Simulation summary

With r2SCAN on HSE06 geometries, we obtain for La on Hf's site next to Si on Hf's site in HfO2 (space group Pca21) (charge 0, spin 1/2, about C1 symmetry, nucleus: Hf with 7 O at 2.05 to 2.23 Å, 2.23 Å from the atom with the most spin) (remark: a lower, rearranged state exists; the electron may be partly the host's own; the isotropic part lacks core polarization) a ¹⁷⁷Hf Fermi contact hyperfine interaction of -16.1 MHz and a ¹⁷⁷Hf anisotropic hyperfine parameter b (A∥ = a + 2b) of -0.59 MHz.

Calculations on Al_Ga defect near the interface between amorphous Al₂O₃ and the amorphous InGa₃Zn₂O₈ beneath it (site in the amorphous InGa₃Zn₂O₈ film, 1.1 Å off interface 1, CN = 4 (O)) with HISS (remark: one site in one model; shallow levels aren't counted; includes a wider rearrangement of the stack) yield a q for E_VBM ≤ E_F ≤ E_CBM in a-InGa₃Zn₂O₈ of 0.00 e.